First-principles data

r2SCAN meta-GGA run on tetragonal La2Ni4GeP3 in #99 finished: G = 67 GPa, modulus of elasticity = 166 GPa
r2SCAN+rVV10 run on monoclinic LiTlCl4 in #12 finished: G = 10 GPa, modulus of elasticity = 25 GPa
r2SCAN meta-GGA run on orthorhombic Cu4S3Br in #31 finished: G = 17 GPa, modulus of elasticity = 47 GPa
r2SCAN+rVV10 run on CaAl2Si2-type BaMg2As2 finished: G = 37 GPa, modulus of elasticity = 90 GPa
r2SCAN+rVV10 run on rhombohedral Al6Ge5 in #167 finished: G = 50 GPa, modulus of elasticity = 123 GPa
r2SCAN+rVV10 run on orthorhombic Cd4SeS3 in #31 finished: G = 15 GPa, modulus of elasticity = 42.4 GPa
r2SCAN meta-GGA run on trigonal BiCo2O6 in #162 finished: G = 87 GPa, modulus of elasticity = 213 GPa
r2SCAN meta-GGA run on hexagonal Al5C3N in #194 finished: G = 124 GPa, modulus of elasticity = 303 GPa
r2SCAN meta-GGA run on orthorhombic FeCo2B in #62 finished: G = 112 GPa, modulus of elasticity = 290 GPa
r2SCAN meta-GGA run on cubic Fe5Rh3 in #229 finished: G = 105 GPa, modulus of elasticity = 269 GPa
r2SCAN meta-GGA run on rhombohedral AgRhS2 in #160 finished: G = 28 GPa, modulus of elasticity = 77 GPa
r2SCAN meta-GGA run on monoclinic Al2O3 in #9 finished: G = 35.6 GPa, modulus of elasticity = 94 GPa [measured: Al2O3 (phase not stated): shear modulus 150 GPa (298 K), Young's modulus 400 GPa (platelets)]
r2SCAN meta-GGA run on Mg4Rh3Ag in R-3m finished: G = 56 GPa, modulus of elasticity = 145 GPa
r2SCAN meta-GGA run on orthorhombic Bi2HgO5 in #61 finished: G = 28 GPa, modulus of elasticity = 74 GPa
r2SCAN meta-GGA run on monoclinic FeCo4Ga in #12 finished: G = 86 GPa, modulus of elasticity = 222 GPa
r2SCAN meta-GGA run on rhombohedral KTi4N5 in #166 finished: G = 125 GPa, modulus of elasticity = 309 GPa